Calculated properties

Calculations on CsSi2Ta8Te8 (#83) (ISPIN = 1) with r²SCAN+rVV10 yield a density of 8.60 g/cm³, a cohesive energy of 5.78 eV/atom and a states at Fermi level of 0.131 per eV per atom.

Calculations on Ti2NbAu2 (I4/mmm) with optB86b-vdW yield a formation energy of -0.34 eV/atom.

With r2SCAN, we obtain for the (103) surface of Ti2Mo2N5 (C2/m) a surface energy of 1.39 J/m2.

With r2SCAN, we obtain for the (110) BeF4Sr surface (#141) a surface energy of 0.56 J/m2.

With r2SCAN, we obtain for the (111) surface of BaBeH2F2 (Pnma) a surface energy of 0.53 J/m2.

With r²SCANh, we obtain for O47Sb32Sn (#1) a net magnetic moment of 0.00 μB/atom.

With r2SCAN, we obtain for Ni7Si (#225) a mean energy of a set of vacancies of 1.46 eV.

Calculations on the (211) surface of BeAl2Ge2O8 (I41/acd) with r2SCAN yield a surface energy of 1.69 J/m2.

With a learned potential, harmonic, on a structure that the potential relaxed and DFT didn't, we obtain for Pb2BeSi2O7 (P-421m) a lowest optical phonon at Γ (negative if imaginary) by a learned potential of 39 cm⁻¹, a highest phonon at Γ without the LO shift by a learned potential of 1037 cm⁻¹, a lowest phonon among the waves that double the cell (negative if imaginary) by a learned potential of 41 cm⁻¹, a most imaginary phonon (negative, or 0 if there is none) by a learned potential of 0 cm⁻¹, a top of the phonon spectrum by a learned potential of 1083 cm⁻¹ and a mean phonon frequency by a learned potential of 441 cm⁻¹.

With r2SCAN, we obtain for CsLa2O12RbTh2Ti2 (#81) a computed least direct gap of 3.36 eV.

Calculations on a neutral Cu vacancy in Cu3AsTe4 (I-42m) (Cu-rich) with r²SCAN+rVV10 yield a formation energy of 0.34 eV.

Calculations on FeMn2O8V3 (#160) with BEEF-vdW yield a net magnetic moment of 0.07 μB/atom.

With r²SCAN+U, we obtain for the (211) MgMo2O4 surface (#227) (remark: may be polar) a surface energy of 1.87 J/m2.

With r2SCAN, we obtain for the (110) surface of NaCu6Ta8O24 (Pm-3) a surface energy of 1.27 J/m2.

Calculations on Cs2Mn4Se5 (#87) with HSE06 yield a computed least direct gap of 3.33 eV.

Calculations on calcite-type BInO3 with a search for surface states (r²SCAN) yield a computed part of the gap that surface states fill of 0.72 eV, a computed reach of filled surface states into the gap of 0.56 eV and a computed reach of empty surface states into the gap of 0.16 eV.

Calculations on the hydrogen interstitial in NO6P3 (#190) with derived from HSE06, and from the study of a defect (r²SCAN, against HSE06's band edges, with one trapped carrier's self-interaction removed), and from the study of a defect (r²SCAN, against HSE06's band edges) yield a formation energy of H⁺ at hydrogen's donor level of 1.35 eV.

With r2SCAN, we obtain for PSSc (#62) a volume of 16.8 Å³/atom.

With r2SCAN, we obtain for InMg5Te6 (#166) a density of 5.13 g/cm³, an energy above competing phases of 85 meV/atom, a cohesive energy of 2.93 eV/atom and a states at Fermi level of 0.19 per eV per atom.

With r2SCAN, we obtain for HoScB4 (P6/mmm) a volume of 10.9 Å³/atom.

Calculations on the (001) BiLaO2Se surface (#141) with r2SCAN yield a surface energy of 0.67 J/m2.

Calculations on Be2GeSiP4 (I-4) with HSE06 yield a complexity factor of the holes in HSE06 of 1.9, a hole mass in HSE06, in the lightest direction of 0.43 mₑ, a hole mass in HSE06, in the heaviest direction of 0.48 mₑ, a least vertical distance from the holes' band to the next, near its edge, in HSE06 of 0.03 eV, an assured complexity factor of the holes in HSE06 of 1.9 and an assured density-of-states mass of the holes in HSE06 of 0.68 mₑ.

With r²SCAN+rVV10, we obtain for the (3-2-12) AlGa7O12 surface (#148) a surface energy of 1.76 J/m2.

With HSE06, we obtain for Ni5Sb4O15 (P21) a computed band gap of 2.29 eV.

With r2SCAN, we obtain for BaPbSi3O9 (P-6c2) a shear modulus of 42 GPa and a Young's modulus of 111 GPa.

With LDA against the same mixture relaxed again, we obtain for Hf8N16NdSc7 (#166) (compare: mixture) an energy in LDA above the mixture of its competing phases of 32 meV per atom.

With r2SCAN, we obtain for the (100) IrPSi surface (#31) a surface energy of 1.83 J/m2.

Calculations on Cu3Ir2O24Pt3Ru4 (#71) with r2SCAN (remark: the magnetic order is undecided) yield a largest atomic moment of 0.77 μB, a magnetisation of 0.05 T, a size of the spin polarisation at Fermi level of 7 % and a lead of parallel spins over the best other order of -7 meV per magnetic atom.

With HSE06, we obtain for C37Si35 (#6) a density of 3.23 g/cm³ and an energy above competing phases of 44 meV/atom.

Calculations on NbRh4Te (#139) with r2SCAN yield a bulk modulus of 65 GPa.

Calculations on the (0001) AuCo3Ni2Te2 surface (#156) with r2SCAN yield a surface energy of 0.07 J/m2.

With r²SCAN+rVV10, we obtain for the (001) GaO8Ti2V surface (#64) (against: Si) a semilocal ionisation energy of 7.61 eV and a semilocal electron affinity of 6.24 eV.